Formula; Symmetry; System; Functional; Remark; Energy relative to the Imm2 ordering [meV atom⁻¹]
Hg₃S₂Te; Cm; -; DFT (PBEsol); -; 0.000
CsRbNa₂SeS; Pmm2; -; HSEsol; doubtful: it includes the strain energy of another functional's geometry; 1.641
Ba-Sr-Ca-Zn compound Ba₅Sr₃Ca₂Zn₂; I4mm; I4mm ordered phase, 29% dissimilar pairs; PET-OMat-S (machine-learned potential); -; 4.005
La-Co-Ni-Ga compound LaCoNiGa₅; C2/c; -; HSE12; doubtful: it includes the strain energy of another functional's geometry; -2.615